reaction Al(iPr-amd)* → Al* + iPr-amd* on Al-terminated NiAl(100), iPr-amd: N,N'-diisopropylacetamidinate | rev-vdW-DF2 | dTS(Al-N), breaking bond 2.34 Å | transition-state imaginary-mode wavenumber with immobile slab atoms, sign dropped 13 1/cm | zero-point energy correction to the forward activation energy 0.03 eV
fragmentation of surface-bound Al(Me-amd)Cl into AlCl and Me-amd adsorbates on the aluminum/ruthenium-terminated (110) face of RuAl, Me-amd: N,N'-dimethylacetamidinate | rev-vdW-DF2 | dTS(Al-N), breaking bond 2.47 Å | transition-state imaginary-mode wavenumber with immobile slab atoms, sign dropped 104 1/cm | net adsorbate charge at the transition state from Bader analysis 0.17 e | zero-point energy correction to the forward activation energy -0.02 eV
elementary step Al(N(CH3)2)3(ads) → Al(N(CH3)2)2(ads) + N(CH3)2(ads) on I-precovered Al3Sc(111) (mixed Al–Sc termination, 5.4 I nm⁻²), cell cross-section 2.03 nm^2 | rev-vdW-DF2 | dTS(Al-N), breaking bond 3.10 Å | transition-state imaginary-mode wavenumber with immobile slab atoms, sign dropped 170 1/cm | net adsorbate charge at the transition state from Bader analysis -0.08 e | zero-point energy correction to the forward activation energy -0.10 eV
Al(iPr-amd)(CH3)* -> Al(CH3)* + iPr-amd* on the Al-terminated (10-11) surface of Ni2Al3, iPr-amd: N,N'-diisopropylacetamidinate | rev-vdW-DF2 (remark: DFT didn't follow the whole path) | dTS(Al-N), breaking bond 3.28 Å | transition-state imaginary-mode wavenumber with immobile slab atoms, sign dropped 46 1/cm | net adsorbate charge at the transition state from Bader analysis -2.57 e | zero-point energy correction to the forward activation energy -0.04 eV